Calculated properties

When Pd8Ag2CAs in P4/mmm, tetragonal is calculated with r2SCAN, the mass density is 10.51 g/cc, the cohesive energy is 4.19 eV per atom and the electronic DOS g(E_F) is 0.341 per eV per atom.

We ran PBEsol on GaN: GaN with 1 C, 1 Ga and 1 O added, and 2 N removed, in charge state +1, structure 01cd29 and found that its total energy change from the initial state is -0.40 eV.

We ran r2SCAN on LuMgHfN3 in Imm2, orthorhombic and found that its enthalpy of formation is -1.78 eV per atom.

We ran r2SCAN+rVV10 on B19 VPt in Pmma (no spin) and found that its enthalpy of formation is -0.60 eV per atom.

When CdTe is calculated with the study of doping limits (r2SCAN+rVV10, against HSE06's band edges), the n-type Fermi-level pinning position below the conduction band edge is -0.30 eV and the p-type doping limit above the VBM is -0.26 eV.

We ran r2SCAN on SrSnN2 in I-42d, tetragonal and found that its mass density is 5.72 g/cc, its energy relative to the most stable decomposition products is 0 meV per atom and its cohesive energy is 4.15 eV per atom.

When Ti2CP2 in R-3m, rhombohedral is calculated with r2SCAN, the cell volume per atom is 13.7 Å³ per atom.

We ran r2SCAN+rVV10 on LaPtH in P-6m2, hexagonal and found that its cell volume per atom is 18.8 Å³ per atom.

We ran r2SCAN on Mg4Ni3Si4 in Pm and found that its net magnetic moment μ is 0.00 μ_B/atom.

We ran r2SCAN on CrVO4-type AlPO4 and found that its mass density is 3.50 g/cc, its energy relative to the most stable decomposition products is 55 meV per atom and its cohesive energy is 5.86 eV per atom. As measured, AlPO4 (phase not stated) has a density of 2.6 g/cm³ (298 K).

We ran r2SCAN on a neutral Si vacancy in YNbSi in P4/nmm and found that its vacancy formation energy of the most electronegative element is 3.68 eV and its net magnetic moment of the vacancy supercell relative to the pristine supercell is 0.20 Bohr magnetons.

When MoTe2: monolayer MoTe2 with 1 N, 1 O and 1 H added, and 1 Mo removed, structure 329bf3 is calculated with PBEsol, the total energy change from the initial state is -2.52 eV.